## cubic barium lead oxide
WC results
N(E) within ~0.2 eV of E$_F$: 0.432 states/eV per atom

## anti-CdI2-type Ti2O (P-3m1), -3% uniaxial strain along [1-100]
r2SCAN results
N(E) within ~0.2 eV of E$_F$: 0.337 states/eV per atom
average Fermi velocity: 4.030 10⁵ m/s
strain energy: 10.58 meV atom⁻¹
σ$_{uniaxial}$ (tensile > 0): -8.848 GPa